DFT results

Calculations on the Ti-C pair (Ti_Al–C_N) in Al1 N1 (charge +1, spin 1/2, about C3v symmetry, nucleus: Al with 4 N at 1.89 to 1.90 Å, 4.32 Å from the atom with the most spin, mean of 6 alike) with r2SCAN on HSE06 geometries (remark: the isotropic part lacks core polarization) yield an isotropic hyperfine parameter a for ²⁷Al of -0.23 MHz and a ²⁷Al anisotropic hyperfine constant b (A∥ = a + 2b) of 0.57 MHz.

With DD-PBE0 on HSE06 geometries, we obtain for La on Al's site next to interstitial Cu in α-Al2O3 [R-3c] (charge 0, spin 1/2, about C1 symmetry, nucleus: Al with 6 O at 1.77 to 2.11 Å, 4.08 Å from the atom with the most spin) (remark: this charge is never the stable one; the isotropic part lacks core polarization) an isotropic hyperfine parameter a for ²⁷Al of 30.5 MHz and a ²⁷Al anisotropic hyperfine constant b (A∥ = a + 2b) of 1.58 MHz.